When ThGeO4 in I41/a (+0.75% biaxial strain in the (001) plane) is calculated with PET-OMat-S (machine-learned potential), the E_strained − E_unstrained is 1.296 meV/atom and the mean in-plane stress (negative in compression) is 2.122 GPa.

We ran MACE-MPA-0 (machine-learned potential) on AgAl2CuSc4 in P4/mmm, No. 123 (+1% isotropic strain within the (001) plane) and found that its E_strained − E_unstrained is 1.160 meV/atom and its mean in-plane stress (negative in compression) is 0.973 GPa.

When sinoite (N2OSi2) (+1% isotropic strain within the (001) plane) is calculated with PBEsol, the E_strained − E_unstrained is 2.374 meV/atom and the mean in-plane stress (negative in compression) is 3.442 GPa.

We ran GFN1-xTB (tight binding) on ordered Sn0.4Ge0.6 in R-3m, No. 166 (+1.6% isotropic strain within the (0001) plane) and found that its E_strained − E_unstrained is 4.630 meV/atom and its mean in-plane stress (negative in compression) is 1.693 GPa.

When hessite (Ag2Te) (-3% isotropic strain within the (010) plane) is calculated with r2SCAN, the E_strained − E_unstrained is 13.88 meV/atom and the mean in-plane stress (negative in compression) is -3.276 GPa.

When ordered InP0.25As0.75 in Cmm2, No. 35 (+2.4% isotropic strain within the (100) plane) is calculated with PBE, the E_strained − E_unstrained is 9.817 meV/atom and the mean in-plane stress (negative in compression) is 2.280 GPa.

We ran MEAM (force field) on hcp Cu in P63/mmc, No. 194 (+3% isotropic strain within the (11-20) plane) and found that its E_strained − E_unstrained is 15.13 meV/atom and its mean in-plane stress (negative in compression) is 6.746 GPa.

We ran MACE-MPA-0 (machine-learned potential) on CdMgO6Zn4 in P3m1, No. 156 (+1% [1-100] uniaxial strain) and found that its E_strained − E_unstrained is 0.404 meV/atom and its uniaxial tensile stress (negative in compression) is 0.994 GPa.

When ordered PtGe0.25Si0.75 in Pm, No. 6 (+0.5% isotropic strain within the (001) plane) is calculated with PET-OMAD-S (machine-learned potential), the E_strained − E_unstrained is 0.612 meV/atom and the mean in-plane stress (negative in compression) is 1.281 GPa.

When Co4Ni3Cu in Pmmm (+3% uniaxial strain along [010], other dimensions held) is calculated with EAM (force field), the E_strained − E_unstrained is 6.590 meV/atom and the uniaxial tensile stress (negative in compression) is 6.075 GPa.

We ran GFN1-xTB (tight binding) on Al3As5Ga3N in Pmm2, No. 25 (+1.6% isotropic strain within the (001) plane) and found that its E_strained − E_unstrained is 2.917 meV/atom and its mean in-plane stress (negative in compression) is 1.379 GPa.

We ran LAK on GeRuSc in P-62m, No. 189 (-3.6% isotropic strain within the (0001) plane) and found that its E_strained − E_unstrained is 37.42 meV/atom and its mean in-plane stress (negative in compression) is -9.942 GPa.

When willemite-II N4Si3 (-1.2% isotropic strain within the (111) plane) is calculated with PET-OMAD-S (machine-learned potential), the E_strained − E_unstrained is 5.231 meV/atom and the mean in-plane stress (negative in compression) is -7.344 GPa.

We ran PET-OMat-S (machine-learned potential) on O4TiV in Cmmm, No. 65 (under biaxial strain of +1% in the (010) plane, other dimensions fixed) and found that its E_strained − E_unstrained is 3.690 meV/atom and its mean in-plane stress (negative in compression) is 5.415 GPa.

We ran MS2 on AuMgPbY in F-43m, No. 216 (+2% isotropic strain within the (001) plane) (remark: doubtful) and found that its E_strained − E_unstrained is 3.159 meV/atom.

When W4S3Se5 in P3m1 (+2% biaxial strain in the (0001) plane) is calculated with GFN1-xTB (tight binding), the E_strained − E_unstrained is 9.422 meV/atom and the mean in-plane stress (negative in compression) is 4.030 GPa.

We ran PET-OMAD-S (machine-learned potential) on O2SnSr in P21/m, No. 11 ([001], [010] shear strain component = +1.5%) and found that its E_strained − E_unstrained is 0.435 meV/atom and its shear component of the stress tensor is 0.454 GPa.

We ran PET-OMat-S (machine-learned potential) on CsTlTiF6 in P3m1 (-3% uniaxial strain along [11-20], other dimensions held) and found that its E_strained − E_unstrained is 1.765 meV/atom and its uniaxial tensile stress (negative in compression) is -0.962 GPa.

When ordered AlP0.5Sb0.5 in P-4m2, No. 115 (ε = +2.4% along [100], all other strain components zero) is calculated with PET-OMat-S (machine-learned potential), the E_strained − E_unstrained is 5.364 meV/atom and the uniaxial tensile stress (negative in compression) is 2.707 GPa.

We ran PET-OMAD-S (machine-learned potential) on Cd2S3SeZn2 in P3m1, No. 156 (-3% isotropic strain within the (0001) plane) and found that its E_strained − E_unstrained is 14.40 meV/atom and its mean in-plane stress (negative in compression) is -3.492 GPa.

We ran PBE+D3 on Bi3SbTe6 in R3m, No. 160 (under biaxial strain of -2.4% in the (0001) plane, other dimensions fixed) and found that its E_strained − E_unstrained is 12.34 meV/atom and its mean in-plane stress (negative in compression) is -2.522 GPa.

When TaW in P2/m, No. 10 (ε = +1% along [100], all other strain components zero) is calculated with PET-MAD-S 1.6 (machine-learned potential), the E_strained − E_unstrained is 1.492 meV/atom and the uniaxial tensile stress (negative in compression) is 2.786 GPa.

When C5Ge4Si5 in Cm, No. 8 (-1.2% [100] uniaxial strain) is calculated with PET-OMat-S (machine-learned potential), the E_strained − E_unstrained is 0.844 meV/atom and the uniaxial tensile stress (negative in compression) is -1.659 GPa.

We ran r2SCAN+D3(BJ) on BaO6SrTi2 in P4mm, No. 99 (+2.4% [100] uniaxial strain) and found that its E_strained − E_unstrained is 5.464 meV/atom and its uniaxial tensile stress (negative in compression) is 5.810 GPa.

We ran PET-OMat-S (machine-learned potential) on C4DyLaRu6 in P6/mmm, No. 191 (+2.4% isotropic strain within the (11-20) plane) and found that its E_strained − E_unstrained is 21.69 meV/atom and its mean in-plane stress (negative in compression) is 10.76 GPa.

When AlO4P in P21, No. 4 (+3% isotropic strain within the (010) plane) is calculated with PBE, the E_strained − E_unstrained is 4.555 meV/atom and the mean in-plane stress (negative in compression) is 1.593 GPa.

When Al2NiZn in P21/m, No. 11 (+2% isotropic strain within the (010) plane) is calculated with PET-OMat-S (machine-learned potential), the E_strained − E_unstrained is 6.180 meV/atom and the mean in-plane stress (negative in compression) is 3.499 GPa.

We ran PBEsol on InNbO2Te2 in P21 (-2% uniaxial strain along [001]) and found that its E_strained − E_unstrained is 2.102 meV/atom and its uniaxial tensile stress (negative in compression) is -1.504 GPa.

We ran MACE-MPA-0 (machine-learned potential) on MgPb2S2Se in Imm2, No. 44 (+1% isotropic strain within the (100) plane) and found that its E_strained − E_unstrained is 1.524 meV/atom and its mean in-plane stress (negative in compression) is 0.953 GPa.

We ran r2SCAN+D3(BJ) on Al2NP in P3m1, No. 156 ([0001], [1-100] shear strain component = +2.25%) and found that its E_strained − E_unstrained is 1.313 meV/atom and its shear component of the stress tensor is 1.262 GPa.

When fluorite-type CoSi2 in Fm-3m (+3% uniaxial strain along [110], other dimensions held) is calculated with MACE-MPA-0 (machine-learned potential), the E_strained − E_unstrained is 11.00 meV/atom and the uniaxial tensile stress (negative in compression) is 8.607 GPa.

When h-BN in P63/mmc, No. 194 (-2.4% [1-100] uniaxial strain) is calculated with LDA, the E_strained − E_unstrained is 13.87 meV/atom and the uniaxial tensile stress (negative in compression) is -21.30 GPa.